DFT results

With DFT-r2SCAN, we obtain for monoclinic NbSbO4 in No. 15 a high-frequency dielectric constant of 6.05, a min. optical phonon freq. of -179 1/cm, a highest zone-centre phonon wavenumber with the longitudinal-optical (LO) correction of 904 1/cm, a greatest of the three principal refractive indices of 2.64 and a max. principal BEC of Nb of 10.36 e.
Calculations on ZrTiO4 in Pnc2 with DFT-r2SCAN yield a high-frequency dielectric constant of 5.44, a lowest Γ-point optical vibrational wavenumber of 115 1/cm and a highest zone-centre phonon wavenumber with the longitudinal-optical (LO) correction of 824 1/cm.
Calculations on LiLa2SbO6 in P21/c with DFT-r2SCAN yield a high-frequency dielectric constant of 4.14, a lowest Γ-point optical vibrational wavenumber of 75 1/cm, a highest zone-centre phonon wavenumber with the longitudinal-optical (LO) correction of 668 1/cm and a mean polar phonon frequency of 167 1/cm.
Calculations on monoclinic Ba5Zr5Ge2S19 in No. 12 with DFT-r2SCAN yield a high-frequency dielectric constant of 7.85.
With DFT-r2SCAN, we obtain for Cu2ZrSeI4 in I4 a high-frequency dielectric constant of 8.35.
Calculations on monoclinic MgCdZnP2 in No. 10 with DFT-r2SCAN yield a high-frequency dielectric constant of 11.30, a lowest Γ-point optical vibrational wavenumber of 46 1/cm, a highest zone-centre phonon wavenumber with the longitudinal-optical (LO) correction of 332 1/cm and a mean polar phonon frequency of 77 1/cm.
Calculations on monoclinic AcBiO2Se in No. 8 with DFT-r2SCAN yield a high-frequency dielectric constant of 6.52, a lowest Γ-point optical vibrational wavenumber of 76 1/cm, a highest zone-centre phonon wavenumber with the longitudinal-optical (LO) correction of 546 1/cm and a mean polar phonon frequency of 105 1/cm.
With DFT-r2SCAN, we obtain for ScV3O9 in R32 a high-frequency dielectric constant of 3.54, a min. optical phonon freq. of 36 1/cm, a highest zone-centre phonon wavenumber with the longitudinal-optical (LO) correction of 1017 1/cm and a width of the negative-permittivity region between 770 and 1250 cm⁻¹ of 123 1/cm.
With DFT-HSE06, we obtain for rhombohedral Cs2TiW3O12 in No. 166 a high-frequency dielectric constant of 4.87, a lowest Γ-point optical vibrational wavenumber of -187 1/cm and a highest zone-centre phonon wavenumber with the longitudinal-optical (LO) correction of 968 1/cm.
With DFT-r2SCAN, we obtain for rhombohedral BiAlO3 in R3c a high-frequency dielectric constant of 5.43, a lowest Γ-point optical vibrational wavenumber of 76 1/cm, a highest zone-centre phonon wavenumber with the longitudinal-optical (LO) correction of 743 1/cm and a mean polar phonon frequency of 122 1/cm.
Calculations on monoclinic Rb2WO4 (dirubidium tungstate) in No. 12 with DFT-r2SCAN yield a high-frequency dielectric constant of 2.54, a lowest Γ-point optical vibrational wavenumber of 38 1/cm and a highest zone-centre phonon wavenumber with the longitudinal-optical (LO) correction of 938 1/cm.
Calculations on monoclinic K2CaZrO4 in No. 12 with DFT-r2SCAN yield a high-frequency dielectric constant of 3.41, a lowest Γ-point optical vibrational wavenumber of 105 1/cm, a highest zone-centre phonon wavenumber with the longitudinal-optical (LO) correction of 611 1/cm, an ω_min of the polar optical modes of 105 1/cm and a birefringence in the static limit of 2.76.